{"formula": "wurtzite ZnO", "case": "Li-vacancy pair (Li_Zn–V_O), charge 0, spin 1/2, about Cs symmetry, nucleus: Zn with 3 O at 1.94 to 1.95 Å, with the most spin, mean of 2 alike", "xc": "PBEsol on HSE06 geometries", "remark": "this charge is never the stable one; the isotropic part lacks core polarization", "⁶⁷Zn Fermi contact parameter a [MHz]": 106, "⁶⁷Zn anisotropic hyperfine constant b (A∥ = a + 2b) [MHz]": 5.79}